{"compound": "UFeC₂", "space_group": "P4/nmm", "system": "Lu_{U} defect, site fraction 1/8", "method": "r2SCAN+SOC", "average DOS within approximately ±0.4 eV of the Fermi level [states/eV per atom]": 1.017}
{"compound": "KAlS₂", "space_group": "C2/c", "method": "HSE06 hybrid DFT", "average volume per atom [Å^3/atom]": 27.6}
{"compound": "SiTe", "space_group": "R3̄m", "system": "Ni_{Si} defect, site fraction 1/14", "method": "r2SCAN meta-GGA", "average DOS within approximately ±0.4 eV of the Fermi level [states/eV per atom]": 0.278}
{"compound": "Cs₂MoOF₅", "space_group": "I4mm", "method": "DFT-LDA", "remark": "doubtful: it includes the strain energy of another functional's geometry", "formation energy from the elements [eV per atom]": -2.97}
{"compound": "In₆P₂As₃Sb", "space_group": "P3m1", "system": "N_{P} defect (site 1 of 2), site fraction 1/6", "method": "r2SCAN+SOC", "average DOS within approximately ±0.4 eV of the Fermi level [states/eV per atom]": 0.408}
{"compound": "Ti3Nb3Si4", "space_group": "Amm2", "system": "Mn substituting for Ti (6-fold site), 1 in 9", "method": "r2SCAN meta-GGA", "average DOS within approximately ±0.4 eV of the Fermi level [states/eV per atom]": 0.400, "spin polarisation near the Fermi level [%]": 12.67, "net μ_spin per cell [μ_B]": 2.364, "maximum local spin moment [μ_B]": 3.174}
{"compound": "SrAsP₂", "space_group": "P1̄", "method": "HSE06 hybrid DFT", "B0 [GPa]": 47}
{"compound": "TaCo₆Ge₆(101̄1)", "space_group": "P6/mmm", "system": "11.2 Å slab", "method": "r2SCAN meta-GGA", "γ_surf [J/m^2]": 1.66}
{"compound": "Pd5Cu5B2", "space_group": "F-43m", "system": "neutral Cu vacancy (14-fold site), 24-atom cell, from the pure elements", "method": "HSE06 hybrid DFT", "remark": "doubtful: it includes the strain energy of another functional's geometry", "formation energy [eV]": 1.23}
{"compound": "SrCa₂Zn₂", "space_group": "C2/m", "system": "Ba_{Sr} defect, site fraction 1/5", "method": "GGA-PBEsol", "average DOS within approximately ±0.4 eV of the Fermi level [states/eV per atom]": 0.871}
{"compound": "BaCu₂Te₂(0 1 0)", "space_group": "Pnma", "system": "8.8 Å slab", "method": "DFT-LDA", "computed Eg [eV]": 1.29}
{"compound": "InGaNSb", "space_group": "Pmn21", "method": "r2SCAN+SOC", "average DOS within approximately ±0.2 eV of the Fermi level [states/eV per atom]": 0.133}